Calculated properties

Q: What does r²SCAN ΔSCF on r²SCAN+rVV10 geometries give for a C atom (in C4H12N2Sn; bonded to 3 H and N; one of 4 alike) of reacted Sn(NMe2)4 (split into C4H12Cl2N2Sn (with Cl2 from the slab, with no bond to the surface) and 2 × C2H6N (on Si)) on chlorine-passivated Si(100)-2×1 surface with a single Cl on every dimer atom (surface coverage 0.85 nm⁻²) (remark: its lab check passed, but had no case like this; other products may be lower)?
A: The C 1s binding energy (referenced to the vacuum level of the adsorbate-free surface, calibrated to one measured line) is 290.93 eV.

Task: estimate the r²SCAN+rVV10 result for a slab model of the tetragonal ZrO2 (100) surface (P42/nmc, free-standing, 8 cation layers) (indices based on a 3.6 × 3.6 × 5.2 Å unit cell, F substituted for 3 O per 37 Å² on each face, 2 F per O removed) (remark: not checked against measurements; it may have no barrier to the lower form; only metastable).
Answer: interlayer relaxation between cation layers 7 and 8 relative to the bulk (numbered from the surface with the higher vacuum level) -4.4 %

Q: What does PBE0-D3(BJ)/SMD//B3LYP-D4 give for H3O⁺-mediated Si–O bond hydrolysis in Si(OH)2F–OSiH3 (SiO2 cluster model) in aqueous solution (associative pathway, 2 additional explicit waters, etchant concentration 1 mol/L) (remark: this method missed its lab check; probably too high, as the hydronium must stay beside the bond)?
A: The activation free energy at 25 °C (largest rise from the reactants or any earlier minimum) is 82.2 kJ mol⁻¹ and the log10 of the Eyring rate constant per bond (s⁻¹) at 25 °C and 1 M etchant is -1.6.

Q: What does a collision-limit estimate on ωB97M(2)//PBE0-D3(BJ) give for the gas-phase reaction MoO2(acac)2 → MoO2(acac) + acac (acac: acetylacetonato) (remark: not checked against measurements)?
A: The log10 of an upper bound on the high-pressure rate constant in s⁻¹ at 200 °C is -14.8, the log10 of an upper bound on the high-pressure rate constant in s⁻¹ at 300 °C is -8.5 and the log10 of an upper bound on the high-pressure rate constant in s⁻¹ at 400 °C is -4.1.

Task: estimate the RPBE + dilute-defect thermodynamics result for a native Si interstitial in NiSi (Pnma) (lowest-energy non-dumbbell interstitial found, in an open site) (remark: not checked against measurements).
Answer: Arrhenius formation energy at 300 °C at exact stoichiometry 3.28 eV, effective formation energy at 300 °C with 0.2 at.% excess Ni 4.07 eV and effective formation energy at 300 °C with 0.2 at.% excess Si 2.18 eV

Q: What does scalar-relativistic Hartree-Fock give for an isolated pair of neutral As and Ag atoms (lowest electronic state found, relative to the separate atoms) (remark: not checked against measurements; the basis may hold a barely bound electron too tightly)?
A: The pair interaction energy at an interatomic distance of 0.35 Å is 6392.3 eV.

Q: What does rev-vdW-DF2 give for the SiCl* + H* -> HCl* + Si* step on the Cu(111) slab (remark: this method missed its lab check; only an estimate, as no saddle converged)?
A: The energy barrier measured from the isolated adsorbed reactants is 1.46 eV.

Q: What does r²SCAN+rVV10 give for Ge(100) slab with O surface coverage of 9.4 atoms per square nanometre, built from the bare p(2×2) surface with buckled dimers (A = 1.28 nm² per surface cell) (remark: a rebuilt layer, which a real surface needn't reach; this method missed its lab check on level shifts)?
A: The highest occupied energy level of the slab with respect to vacuum is -5.67 eV and the lowest unoccupied state of the slab, referenced to the vacuum level is -4.57 eV.

Q: What does r²SCAN+rVV10 give for dimethylbis(methylcyclopentadienyl)hafnium adsorbed on a full inhibitor layer of aniline (bound by aniline → C6H6N* + ½ H2; 2.0 per nm²), less one molecule per cell, on bare tungsten(110) (slab cell with a surface area of 1.48 nm²)?
A: The d_min(C_molecule–W_surface) is 2.23 angstrom, the d_min(Hf_molecule–W_surface) is 2.82 angstrom, the z-position of the precursor Hf relative to the top heavy atom of the undisturbed layer is 0.2 angstrom and the Bader net charge of the adsorbate is -1.34 e.

Q: What does rev-vdW-DF2 give for N/Ti-terminated TiN(100) with adsorbed Ti(HI)NI?
A: The intramolecular Ti–N bond length of the adsorbed species is 1.73 angstrom.

Q: What does r²SCAN on HSE06 geometries give for the complex formed by a native O interstitial and a native O interstitial in low quartz (O2Si) (charge 0, spin 1, about C1 symmetry, nucleus: O with 2 Si at 1.62 Å, 2.78 Å from the atom with the most spin)?
A: The oxygen-17 quadrupole coupling constant (QCC) is -5.40 MHz and the net spin within the atom's Voronoi cell is 0.006 electrons.

Q: What does HSE06 give for Cr on Ga's site in wurtzite GaN (P63mc) (remark: this method missed its lab check on levels)?
A: The emission bandwidth at 300 K for hole capture by a center of charge 0 is 0.58 eV.

Q: What does r2SCAN give for a Zn atom (bonded to 5 O; 3.81 Å from the defect) at an O vacancy holding one H (charge +1; as H on metal; the missing O was bonded to 2 In and 2 Ga; nearest metals Ga at 1.8 Å, In at 2.1 Å, Ga at 2.3 Å, In at 2.5 Å and In at 3.6 Å) in amorphous InGaZnO4 quenched at 270 K/ps (remark: such values missed their lab check; a learned potential made the glass)?
A: The ⁶⁷Zn NQCC (C_Q) is -10.2 MHz and the electric field gradient asymmetry parameter is 0.74.

Task: estimate the r2SCAN result for calcium-doped Hf0.5Zr0.5O2 in the polar Pca2_1 phase, Ca on 3.12% of cation sites with compensating V_O on 1.56% of O sites (lattice-matched to the polar phase's (001) plane under -1% biaxial strain, own minimum-energy orientation, cation disorder from a single Zr16Hf15CaO63 SQS) (remark: not checked against measurements).
Answer: relative energy (polar Pca2_1 film = 0) 0.0 meV per formula unit

Task: estimate the HISS result for zinc substituted for indium near the interface of amorphous Al2O3 with the (001) face of bixbyite In2O3 (at a depth of 3.9 Å from interface 1 in bixbyite In2O3) (remark: one site in one model; a metastable level in HSE06; the same calculation in HSE06 missed its lab check).
Answer: ε(+1/0) relative to the valence band maximum of bixbyite In2O3 1.37 eV and ε(0/-1) relative to the valence band maximum of bixbyite In2O3 1.41 eV

Q: What does r²SCAN ΔSCF on r²SCAN+rVV10 geometries give for a surface Ru atom (bonded to 6 Al and 4 Ru, and to N of the adsorbate; level with the adsorbate-free surface's top heavy atom; one of 2 alike) beside intact adsorbed NH on bare, unpassivated (110) RuAl (surface coverage 1.00 nm⁻²) (remark: its lab check passed, but had no case like this; its calibration, in a metal, may not carry over)?
A: The Ru 3d5/2 binding energy (referenced to the Fermi level, calibrated to one measured line) is 279.04 eV.

Task: estimate the ωB97M-V//r²SCAN+rVV10 result for hexafluorobutadiene adsorbed on a free monolayer of WSe2 (coverage 0.66 × 10¹⁴ cm⁻², molecular state) (remark: not checked against measurements).
Answer: ΔE_ads (negative means binding) -0.45 eV

Task: estimate the PBE0-D3(BJ)//ωB97X-D3(BJ) result for the Br-loss channel forming CFBrI⁻ in DEA to gaseous CFBr2I (remark: not checked against measurements).
Answer: 0 K thermochemical limit for the reaction 0.13 eV

Q: What does optB88-vdW//r²SCAN+rVV10 give for the reaction Ru(tmm)(CO)3 → Ru(tmm)(CO)2* + CO* (Ru(tmm)(CO)3 = tricarbonyl(trimethylenemethane)ruthenium) at a full inhibitor layer of trimethoxy(propyl)silane (bound by Si(nPr)(OMe)3 → SiC6H15O3* + ½ H2; 1.8 per nm²) on bare Pt(111) (1.67 nm² cell) (remark: not checked against measurements; from a constrained structure, not a true saddle; the inhibitors move aside, over an unknown barrier; the top may be a constrained point on the way into the layer)?
A: The saddle-point energy relative to the isolated reactants is -0.74 eV and the shift of the transition-state energy by the inhibitor, inhibited less uninhibited surface, each at its best site is 2.28 eV.

Q: What does r2SCAN give for an In atom (bonded to 5 O and 1 H; to 5 O without the defect; 2.16 Å from the defect) at an O vacancy holding one H (charge +1; as H on metal; the missing O was bonded to 3 In; nearest metals In at 2.0 Å, In at 2.5 Å, Zn at 2.8 Å, In at 2.9 Å and In at 3.3 Å) in amorphous In-Ga-Zn oxide (In:Ga:Zn = 4:2:3) (remark: not checked against measurements; a learned potential made the glass; without the cell's charged background, about 0.2 eV higher per unit of positive charge; with the core hole its sign may differ)?
A: The initial-state contribution to the In 1s binding energy shift from the average over In atoms in the defect-free film is 0.81 eV and the ΔE_B(In 1s, initial state) with respect to the same site in the defect-free cell is 0.41 eV.

Task: estimate the scalar-relativistic LDA result for an isolated neutral Rb–Pb atom pair (lowest electronic state found, head-on collision, vs. center-of-mass energy) (remark: not checked against measurements).
Answer: turning-point distance for a collision energy of 300 eV 0.980 angstrom, turning-point distance for a collision energy of 1000 eV 0.727 angstrom and turning-point distance for a collision energy of 3000 eV 0.527 angstrom

Q: What does r²SCAN+rVV10 give for polar orthorhombic (Pca21) Hf0.5Zr0.5O2 with Sc on 6.25% of the cation sites and compensating vacancies on 1.56% of the O sites ((001) film at -1% biaxial strain, one quasi-random Hf15Zr15Sc2O63 cell, single domain, axis 1 the long one and 3 along the polarization as counted from fluorite)?
A: The frozen-ion piezoelectric stress coefficient e33 is 0.63 C/m2, the internal-strain contribution to the piezoelectric constant e33 is -1.64 C/m2 and the clamped-ion elastic modulus C33 is 444 GPa.

Q: What does r²SCAN-D4//ωB97X-D3(BJ) give for gaseous AuF (name: gold monofluoride) (remark: not checked against measurements; includes a large, rough spin-orbit shift)?
A: The IP_vert is 10.97 eV and the adiabatic ionization energy is 10.89 eV.

Task: estimate the r2SCAN result for polar orthorhombic (Pca21) Hf0.5Zr0.5O2 with Gd on 6.25% of the cation sites, Ge on 3.12% of the cation sites and compensating vacancies on 1.56% of the O sites (stress-free, one quasi-random Zr15Hf14Gd2GeO63 cell, uniform polarization reversal with oxygen crossing the cation planes, through Pbcm) (remark: not checked against measurements).
Answer: polarization reversal barrier 150.2 meV per formula unit, relative energy of the reversed state (initial state = 0, dopants not redistributed) 10.8 meV per formula unit and P_s along c (ΔP/2) 70.4 μC cm⁻²